1. WAlS4 in C2/m: optB88-vdW near-Fermi-level density of states (DOS, window half-width ≈ 0.4 eV) 0.163 states/eV per atom